(Ti_MoV_Te) pair in suspended monolayer 2H-MoTe2 / hybrid DFT (HSE06) (remark: such sites, shapes and spins missed their lab check) / nearest-neighbor distance of the Ti atom (to Te) in the +1 charge state: 2.66 Å / QB(Ti) at q = +1: 1.43 e / nearest-neighbor distance of the Ti atom (to Te) in the 0 charge state: 2.64 Å / QB(Ti) at q = 0: 1.42 e / nearest-neighbor distance of the Ti atom (to Te) in the -1 charge state: 2.65 Å / QB(Ti) at q = -1: 1.42 e